Simulation summary

We ran r²SCAN+rVV10 on Se-for-S substitution in a freestanding 2H-phase MoS2 monolayer (remark: a lower bound, as the guest's own compounds aren't counted; not checked against measurements) and found that its formation energy when neutral (Mo-rich, with Se from solid Se) is -1.02 eV and its formation energy when neutral (S-rich, with Se from solid Se) is 0.36 eV.
We ran r²SCAN ΔSCF on r²SCAN+rVV10 geometries on a surface O atom (bonded to 3 In, and to Hf of the adsorbate; 0.1 Å above the adsorbate-free surface's top heavy atom) beside the adsorbed product of the step HfCl4 → HfCl3* + Cl* on (111)-oriented bixbyite In2O3 with a bare surface (surface coverage 0.56 nm⁻²) (remark: its lab check passed, but had no case like this; the product may have lower forms) and found that its core-level O 1s binding energy (from the vacuum level of the adsorbate-free surface, calibrated to one measured line) is 534.78 eV, its core-level O 1s binding-energy shift (relative to the substrate's own line) is -0.16 eV, its initial-state part of the O 1s shift (relative to the substrate's own line) is -0.30 eV and its final-state (screening) part of the O 1s shift (relative to the substrate's own line) is 0.14 eV.
We ran detailed balance with unit sticking on r²SCAN+rVV10//rev-vdW-DF2 on iPr-dad adsorbed on Ni-terminated δ-Ni2Si(100) (axes b < a < c) (iPr-dad: 1,4-diisopropyl-1,4-diazabutadiene) (remark: the same calculation in rev-vdW-DF2 missed its lab check on binding energies) and found that its log10 of the desorption rate constant in s⁻¹ (200 °C) is -12.6, its log10 of the desorption rate constant in s⁻¹ (300 °C) is -7.0 and its log10 of the desorption rate constant in s⁻¹ (400 °C) is -3.0.
When chlorotrimethylsilane adsorbed on bare Cu(111) (0.88 nm² cell, gas at 10 Pa) is calculated with transition-state theory on optB88-vdW//r²SCAN+rVV10 (remark: not checked against measurements), the log10 of the equilibrium fractional coverage by the intact molecule, ignoring reactions (250 °C) is -6.9.
When a single W adatom at a close-packed step of Ag(100) is calculated with PBEsol (remark: the same calculation in r2SCAN+rVV10 missed its lab check on metal adatoms; the adatom is metastable, as it's lower once it enters or rearranges the surface), the adsorption energy at the step's foot, from the free atom (negative if bound) is -3.784 eV.
When an O atom (bonded to 3 In and 1 Ga; 3.99 Å from the defect) at interstitial H (charge +1; as a hydroxyl; nearest metals In at 2.6 Å, In at 2.8 Å, In at 2.9 Å, In at 3.0 Å and Ga at 3.1 Å) in amorphous In-Ga-Zn oxide (In:Ga:Zn = 2:2:1) is calculated with r²SCAN (remark: not checked against measurements; a learned potential made the glass; without the cell's charged background, about 0.2 eV higher per unit of positive charge; with the core hole its sign may differ), the initial-state O 1s binding-energy shift (relative to its element's mean in the defect-free film) is 0.10 eV and the initial-state O 1s binding-energy shift (relative to the same atom without the defect) is 0.26 eV.
When the dissociation of cyclo[CH2CH2CH2CHCHCH]* into chd* and H* on the Ru(0001) surface (chd: 1,3-cyclohexadiene) is calculated with rev-vdW-DF2 (remark: not checked against measurements), the reaction energy (each species adsorbed separately) is -0.26 eV.
We ran RPBE + Boltzmann transport with electron-phonon scattering on Ta [Im-3m] and found that its phonon-limited resistivity at 295 K is 14.0 μΩ cm and its electron mean free path at 295 K, as ρλ over the phonon-limited resistivity is 3.14 nm.
We ran PBEsol + Boltzmann transport with a constant mean free path on tetragonal SrIrGe3 [I4mm] (cell and coordinates from the r²SCAN meta-GGA) (remark: not checked against measurements) and found that its transverse orbital magnetoresistance Δρ/ρ (averaged over three axes, with field times mean free path at 100 T nm) is 0.79 %, its transverse orbital magnetoresistance Δρ/ρ (averaged over three axes, with field times mean free path at 1000 T nm) is 30 %, its longitudinal orbital magnetoresistance Δρ/ρ (averaged over three axes, with field times mean free path at 100 T nm) is 0.32 % and its longitudinal orbital magnetoresistance Δρ/ρ (averaged over three axes, with field times mean free path at 1000 T nm) is 11 %.
When the aqueous conversion of [CaCl(OH)(H2O)5] (distorted pentagonal bipyramidal, singlet) to [CaCl(OH)(H2O)4] (octahedral, singlet) (balancing H2O in the liquid state) is calculated with r²SCAN-D4/SMD//B3LYP-D4 with no outer waters (remark: not checked against measurements), the standard Gibbs energy change at 25 °C is -2.7 kJ/mol.
We ran DD-r²SCAN on Al on Si's site in α-quartz SiO2 [P3221] (net spin 2 μB at charge +1 and 1 μB at charge 0) (remark: the carrier changes its orbital on the way; from an extrapolated curve; such barriers missed their lab check, and real ones can be far lower) and found that its classical capture barrier from the configuration-coordinate curves (hole capture at charge 0) is 0.02 eV.
When an O atom (neighbours Ga at 1.92 Å (which has 4 O), Ga at 1.95 Å (4 O), Zn at 2.03 Å (4 O), Zn at 2.10 Å (4 O); 3.13 Å from the defect) at an O vacancy (charge +1; the missing O was bonded to 2 Ga and 1 Zn; nearest metals Ga at 1.8 Å, Zn at 2.0 Å, Ga at 2.7 Å, Ga at 3.5 Å and Ga at 3.6 Å) in amorphous Ga-Zn-O with Ga:Zn = 1:1 is calculated with HSE06 on r²SCAN geometries (remark: not checked against measurements; a learned potential made the glass; this form is never the stable one in HSE06), the isotropic ¹⁷O hyperfine coupling is -28.1 MHz, the principal ¹⁷O hyperfine value (smallest in size) is -18.7 MHz, the principal ¹⁷O hyperfine value (middle in size) is -19.0 MHz and the principal ¹⁷O hyperfine value (largest in size) is -46.5 MHz.
We ran ωB97M-V/SMD//B3LYP-D4 on Si-Ge bond rupture by the HF2⁻ anion in aqueous media for the native-oxide-capped SiGe cluster model Si(OSiH3)(GeH3)2-GeH3 (with 3 extra explicit water molecules and 1 M etchant, via an associative route) (remark: this method missed its lab check; rough, as its top isn't a saddle; ωB97M-V's barriers for Ge and SiGe are far above those from measured etch rates) and found that its Gibbs energy barrier at 25 °C (largest rise from the reactants or any minimum reached first) is 55.6 kJ/mol, its log10 of the Eyring rate per bond in s⁻¹ (25 °C, 1 mol/L of etchant) is 3.1 and its log10 of the second-order Eyring rate constant per bond in L mol⁻¹ s⁻¹ (25 °C, dilute limit) is 3.1.
We ran ωB97X-D3(BJ) on gaseous SnMe3(Me-amd)⁺ (doublet, cation of: (N,N'-dimethylacetamidinato)trimethyltin) and found that its Hirshfeld spin population on the N,N'-dimethylacetamidinato ligand is 0.98.
When the gas-phase dissociation Ir(O)H → IrH + O is calculated with PBE0-D3(BJ)//ωB97X-D3(BJ) (remark: not checked against measurements), the bond dissociation energy at 0 K is 4.61 eV.
When the SiF3-OGe(OH)3 + OH⁻ reaction (aqueous, Si-O cleavage, SiGe oxide cluster model) (with 3 extra explicit water molecules and 1 M etchant, via an associative route) is calculated with LC-ωPBE-D3(BJ)/SMD//B3LYP-D4 (remark: this method missed its lab check; the change with temperature is unreliable), the log10 of the Eyring rate per bond in s⁻¹ (80 °C, 1 mol/L of etchant) is 4.0.
When an O(Hf)3 dangling-bond defect near the a-HfO2/ML-WS2 interface (distance from interface 2 into the amorphous HfO2: 1.5 Å) is calculated with TASK (remark: one site in one model; one charge is only metastable; the same calculation in HSE06 missed its lab check), the transition level above valence band of monolayer WS2 (0/-1) is -0.22 eV.
When gaseous CrO⁻ (sextet, anion of: chromium monoxide) is calculated with r²SCAN-D4//ωB97X-D3(BJ) (remark: a ground state's spin is unsure), the electronic energy of the quartet relative to the sextet is 0.37 eV.
When a Ru atom occupying a Ga lattice site in zinc-blende GaP (under the most favourable growth conditions for the dopant, Δμ_Ru = -0.64 eV and Δμ_Ga = -0.34 eV relative to the elemental phases) is calculated with r²SCAN with HSE06 band edges (remark: the defect may not keep this charge in a larger cell; not checked against measurements), the formation energy with Fermi level at valence band top (charge -3) is 8.23 eV.
We ran r²SCAN+rVV10 on Y-doped monoclinic HfO2 (P21/c) with Y on 6.25% of cation sites and charge-compensating vacancies on 1.56% of O sites (epitaxial constraint: polar phase (111), biaxial strain +2%, orientation of lowest energy for this phase, 1 SQS, Hf30Y2O63) and found that its volume per cation site is 33.52 Å³ and its mean in-plane stress (positive if tensile) is -2.5 GPa.
When polar orthorhombic (Pca21) Hf0.5Zr0.5O2 with La on 6.25% of the cation sites and compensating vacancies on 1.56% of the O sites ((111)-oriented film at -1% biaxial strain, single Hf15Zr15La2O63 special quasirandom structure, lowest unconstrained polarization-switching path found for 32 formula units) is calculated with r²SCAN+rVV10, the volume per cation site (at the transition state) is 33.56 Å³ and the calculated band gap (at the transition state) is 4.12 eV.
We ran HSE06-D3(BJ)//r²SCAN+rVV10 on the reaction Mo(cht)(CO)3 → Mo(cht)(CO)2* + CO (Mo(cht)(CO)3 = tricarbonyl(cycloheptatriene)molybdenum) on β-Si3N4(0001) with 6.0 OH and 6.0 NH per nm² (1.50 nm² cell) (remark: r2SCAN+rVV10 missed its lab check on barriers; a higher saddle may lie on the way; the slab has a lower form) and found that its activation barrier (from the adsorbed state) is 1.55 eV and its transition-state energy (relative to the separated reactants) is 0.72 eV.
When the gas-phase dissociation Hf(tBu)(OMe)3 → Hf(OMe)3 + tBu is calculated with r²SCAN-D4//ωB97X-D3(BJ) (remark: not checked against measurements), the bond dissociation energy at 0 K is 2.61 eV.
We ran r²SCAN-D4//ωB97X-D3(BJ) on the gas-phase dissociation AlS → Al + S (remark: not checked against measurements) and found that its bond dissociation energy at 0 K is 4.40 eV.
We ran r²SCAN on interfacial Ru at coincident Mo(110)/TiN(001) (one impurity atom per 0.84 nm², near-coincidence match of 12:10 surface cells, in-plane rotation 26.2°, misfit accommodated by straining TiN -1.9% and -4.1%) (remark: not checked against measurements; an idealized interface, with no sites tried inside the TiN) and found that its segregation energy from a substitutional site in bulk Mo (negative if bound) (most stable site) is -0.84 eV.
When the gas-phase DEA channel BO(OH) + e⁻ → BO⁻ + OH is calculated with CCSD(T)//ωB97X-D3(BJ) (remark: not checked against measurements), the thermochemical threshold energy at 0 K is 3.53 eV.
When an O vacancy with added F near the interface of amorphous Al2O3 on amorphous InGaZn4O7 (0.4 Å into the amorphous Al2O3 from interface 2) is calculated with HSE06 (remark: one site in one model; a nearby site is lower; a lower state of another sort isn't counted; includes a wider rearrangement of the stack; an unsure charge correction; a lower structure may be missing; not checked against measurements), the passivation reaction energy (negative if exothermic) exchanging atoms with F2 molecules (Fermi level at mid-gap of amorphous InGaZn4O7) is -3.06 eV and the passivation reaction energy (negative if exothermic) from HF, releasing 1/2 H2 (Fermi level at mid-gap of amorphous InGaZn4O7) is -0.15 eV.
When an O vacancy near the interface of amorphous Al2O3 on bixbyite In2O3(001) (5.2 Å into the amorphous Al2O3 from interface 1, total charge +1, reaction: H in the O vacancy → the vacancy + H on a nearby anion) is calculated with HISS + transition-state theory with a kT/h prefactor (remark: one path at one site in one model; may include a change elsewhere in the stack; not checked against measurements), the log10 of the zero-point-corrected forward rate per second (at 125 °C) is -18.9 and the log10 of the zero-point-corrected forward rate per second (at 400 °C) is -5.6.
When a surface O atom (bonded to Hf, and to Mo of the adsorbate; accepting an H bond from O; 0.1 Å above the adsorbate-free surface's top heavy atom) beside the adsorbed product of the step O-MoO2Cl* + H2O → O-MoO2(OH)* + HCl (earlier: MoO2Cl2 binds at O-H and loses Cl as HCl) on monoclinic HfO2(-111) hydroxylated to 2.3 bridged and 2.3 terminal OH groups/nm² (surface coverage 0.76 nm⁻²) is calculated with PBEsol ΔSCF on r²SCAN+rVV10 geometries (remark: its lab check passed, but had no case like this; the product may have lower forms), the core-level O 1s binding energy (from the vacuum level of the adsorbate-free surface, calibrated to one measured line) is 536.32 eV and the core-level O 1s binding-energy shift (relative to the substrate's own line) is 0.97 eV.
We ran r²SCAN+rVV10 on polar orthorhombic (Pca21) HfO2 with Ga on 18.8% of the cation sites and compensating vacancies on 4.69% of the O sites (fully relaxed, single Hf26Ga6O61 SQS) and found that its mean Born effective charge of Ga is 3.38 e, its mean Born effective charge of Hf is 5.10 e and its mean Born effective charge of O is -2.50 e.
We ran HISS on V_O–2H complex near the interface of a-Al2O3 on a-InGaZnO4 (distance from interface 1 into the amorphous InGaZnO4: 6.4 Å) (remark: one site in one model; shallow levels aren't counted; the passivant doesn't stay bonded at the defect; includes a wider rearrangement of the stack; its depth differs with its charge) and found that its stable charge with the Fermi level at the VBM of amorphous InGaZnO4 is 4 e and its stable charge with the Fermi level at the CBM of amorphous InGaZnO4 is 2 e.
We ran HISS on a Ga vacancy near the interface of Al2O3 on GaN(0001) (0.8 Å into the GaN from interface 1, the Ga face, (0001), of GaN against Al2O3, at a site bonded to 3 N + 1 O) (remark: one site in one model; includes a wider rearrangement of the stack; not converged with the cell's size; a broken-symmetry spin state; the same calculation in HSE06 missed its lab check) and found that its effective correlation energy U (charge -1) is 0.49 eV.